DFT results

PBEsol gives chalcopyrite BeGeP2 (temperature: 300) a κ_lat,c (300 K, BTE, PBEsol) of 58.09 W/(m·K).

PBEsol predicts that Cs5SnP3 (P2_1/c) (temperature: 300) has a κ_lat,c (300 K, BTE, PBEsol) of 0.21 W/(m·K).

PBEsol predicts that CaPbSnTe3 (Imm2) (temperature: 300) has a κ_lat,c (300 K, BTE, PBEsol) of 1.20 W/(m·K).

PBEsol gives Tl2AgAl3Si3O12 (Cc) (temperature: 300) a κ_lat,c (300 K, BTE, PBEsol) of 1.07 W/(m·K).

PBEsol gives wurtzite Ge0.5Si0.5 (temperature: 300) a κ_lat,c (300 K, BTE, PBEsol) of 83.83 W/(m·K).

PBEsol gives ceria (CeO2) (Fm-3m) (temperature: 300) a κ_lat,c (300 K, BTE, PBEsol) of 15.24 W/(m·K). As measured, it has a thermal conductivity of 12 W/(m K) (300 K, technical insulator ceramic, not fully dense).

PBEsol predicts that delafossite copper scandium oxide (R-3m) (temperature: 300) has a κ_lat,c (300 K, BTE, PBEsol) of 15.06 W/(m·K).

PBEsol predicts that wurtzite zinc(II) sulfide (P6_3mc) (temperature: 300) has a κ_lat,c (300 K, BTE, PBEsol) of 41.29 W/(m·K). As measured, ZnS (phase not stated) has a thermal conductivity of 27 W/(m K) (grade ZnS(m)).